Calculated properties

compound & case & functional & remark & log base 10 of the per-second reaction rate constant of the adsorbed species at 25 °C & log base 10 of the per-second reaction rate constant of the adsorbed species at 250 °C & log base 10 of the per-second reaction rate constant of the adsorbed species at 600 °C \\
\hline
Si(111) with a single hydrogen atom chemisorbed on each first-layer silicon atom & etch step (*Si)3Si(OH) + H2O(g) + H2O(g) → (*Si)2Si(OH)2 + *SiH + H2O(g) (H2O breaking the Si-Si back bond, with a second H2O as the proton's relay), simulation cell of 1.15 nm² & transition-state theory on r²SCAN+rVV10 & this method missed its lab check on barriers & -27.7 & -11.4 & -2.7 \\